DFT results

Calculations on germanium(II) selenide (GeSe) (R3̄m) (at 300 K) with r2SCAN+rVV10 yield a median group speed of heat-carrying modes in the direction of best heat conduction of 1.7 km s⁻¹ and a median phonon scattering time for heat-carrying modes in the direction of best heat conduction of 11 ps.
With HSE06+SOC, we obtain for p-type conduction in KNbS₂ (P6₃/mmc) a Seebeck coefficient at 600 K and a carrier concentration of 1e+18 cm⁻³ of 509 μV K⁻¹, a Seebeck coefficient at 600 K and a carrier concentration of 1e+19 cm⁻³ of 314 μV K⁻¹, a Seebeck coefficient at 600 K and a carrier concentration of 1e+20 cm⁻³ of 149 μV K⁻¹ and a Seebeck coefficient at 600 K and a carrier concentration of 1e+21 cm⁻³ of 79 μV K⁻¹.
With DFT (r2SCAN), we obtain for ScGa(BO₃)₂ (R3̄) (at 600 K) a 50% quantile of the κL-weighted phonon frequency distribution of 115 cm^-1 and a 90% quantile of the κL-weighted phonon frequency distribution of 298 cm^-1.
With DFT (r2SCAN), we obtain for MgScRhO₄ (Imma) (at 300 K) a median MFP of heat-carrying phonons of 170 nm, a median velocity of the phonons responsible for heat conduction of 3.5 km s⁻¹ and a median τph (heat carriers) of 43 ps.
Calculations on KZrS₂ (R3̄m) with DFT (r2SCAN) yield a volume per atom of 22.5 A^3/atom.
With DFT (r2SCAN), we obtain for SrZnB₂O₅ (C2) (remark: signs depend on the cell's orientation) a piezo coefficient d14 of -3.4 pC/N, a piezo coefficient d16 of 1.0 pC/N, a piezo coefficient d21 of -1.5 pC/N, a piezo coefficient d22 of -5.1 pC/N, a piezo coefficient d23 of 4.3 pC/N and a piezo coefficient d25 of -4.2 pC/N.
With r2SCAN+SOC, we obtain for electron transport in Ba₂ScO₃F (I4mm) a highest power factor normalised by the relaxation time at 300 K of 3.1 ×10¹⁰ W/(m K² s), a highest power factor normalised by the relaxation time at 600 K of 8.4 ×10¹⁰ W/(m K² s) and a highest power factor normalised by the relaxation time at 900 K of 18 ×10¹⁰ W/(m K² s).
With PBEsol on HSE06 bands, we obtain for electron transport in chalcopyrite silver aluminium diselenide a multivalley density of states effective mass (300 K) of 0.17 m_e, an effective density of states (300 K) of 0.17 ×10¹⁹ per cm³, a model-predicted Seebeck coefficient α at a doping level of 1e18 cm⁻³ and T = 300 K of -240 μV K⁻¹, a highest model-predicted power factor (PF) at 300 K of 6.0 μW/(cm K²), a high-frequency dielectric constant of 5.90 and a static dielectric constant of 8.4.
With DFT (r2SCAN), we obtain for RhTaO₄ (I4₁md) an rms vibrational amplitude of rhodium in the c direction at 298 K of 0.050 angstrom, a Rh RMS displacement ⊥ c at 298 K of 0.050 angstrom, an rms vibrational amplitude of tantalum in the c direction at 298 K of 0.059 angstrom, a Ta RMS displacement ⊥ c at 298 K of 0.059 angstrom, an rms vibrational amplitude of oxygen in the c direction at 298 K of 0.064 angstrom and an O RMS displacement ⊥ c at 298 K of 0.075 angstrom.
Calculations on LiAgV₂O₄F₄ (P2/c) with DFT (r2SCAN) yield a high-frequency dielectric constant of 4.40, an ionic permittivity of 7.56, a RI of 2.10, a Δn of 0.387, a reflectivity below the band gap of 0.126 and an electronic polarisability of 17.4 Å³ per formula unit.
With DFT (r2SCAN), we obtain for Zn2MoO4(SeO3) (P21) (at 300 K) a lattice thermal conductivity along the a axis of 1.4 W/m-K, a lattice thermal conductivity along the b axis of 1.1 W/m-K and a c-axis phonon thermal conductivity kph of 1.1 W/m-K.
Calculations on Zn₂BeO₃ (Imm2) with DFT (r2SCAN) yield an average on-site IFC (Zn) of 194 N/m, an average on-site IFC (Be) of 209 N/m and an average on-site IFC (O) of 241 N/m.
Calculations on SrAcAl₃O₇ (Cmm2) (at 600 K) with DFT (r2SCAN) yield a cubic force at classical thermal amplitudes (% of harmonic) of 21, a percent 4-phonon contribution to τ⁻¹ of heat-carrying phonons of 17 and a coherence contribution to lattice thermal conductivity in percent of 32.
Calculations on Sr₃PbNiO₆ (R3̄c) (at 300 K) with r2SCAN+U yield a cubic force at classical thermal amplitudes (% of harmonic) of 16, a percent 4-phonon contribution to τ⁻¹ of heat-carrying phonons of 4 and a coherence contribution to lattice thermal conductivity in percent of 10.
Calculations on p-type conduction in SiSeS (C2/m) with r2SCAN+SOC yield a Seebeck coefficient at 900 K and a carrier concentration of 1e+18 cm⁻³ of 742 μV K⁻¹, a Seebeck coefficient at 900 K and a carrier concentration of 1e+19 cm⁻³ of 543 μV K⁻¹, a Seebeck coefficient at 900 K and a carrier concentration of 1e+20 cm⁻³ of 346 μV K⁻¹ and a Seebeck coefficient at 900 K and a carrier concentration of 1e+21 cm⁻³ of 152 μV K⁻¹.
With DFT (r2SCAN), we obtain for the Ta 4f core level of rutile tantalum(IV) oxide (P4₂/mnm) (reference: tantalum, in space group 229) a Fermi-level-referenced binding energy (BE) of 24.26 eV, a core-level binding energy shift of 2.66 eV, an initial-state CLS of 2.83 eV and a final-state screening contribution to the chemical shift of -0.18 eV.